We ran N12 on ScCuSTe (space group C2/m, monoclinic) and found that its cell volume per atom is 20.9 Å³/atom.

When TaNiAl (space group P-6m2, hexagonal) is calculated with DFT-LDA, the cell volume per atom is 13.8 Å³/atom.

When AgCdICl2 (space group Cm) is calculated with PET-OMAD-S (machine-learned potential) (remark: doubtful: the cell and its end members may not have kept one structure), the energy of mixing ΔE_mix (reference states: AgCdCl₃ and AgCdI₃, both in space group C2/m) is 0.426 meV/atom.

We ran PET-OMAD-S+D3(BJ) (machine-learned potential) on GaBrI₂ (space group Cm, monoclinic) and found that its heat of formation is -0.86 eV/atom.

When LaY₂F₃At₆ (space group Cm, monoclinic) is calculated with r2SCAN+D3(BJ) (remark: doubtful), the electron effective mass is 0.79 m_0.

We ran DFT-LDA on B₃PSb₂ (space group P3m1, trigonal) and found that its cell volume per atom is 15.5 Å³/atom.

We ran HSE on Cu2ZnBr4 (space group P-42m) and found that its calculated smallest valence-to-conduction band gap at the same k-point is 2.771 eV.

We ran MACE-MPA-0 (machine-learned potential) on InAl₂B₂As₅ (space group R3m, rhombohedral) (remark: without LO-TO splitting) and found that its top zone-centre optical mode is 444 cm⁻¹.